tetragonal GeO2, missing O atom next to substitutional N on the O site, charge +1, nearly C2v symmetry
functional: PBEsol at r2SCAN's lattice
average distance between the defect N atom and 2 neighboring Ge atoms: 1.790 Å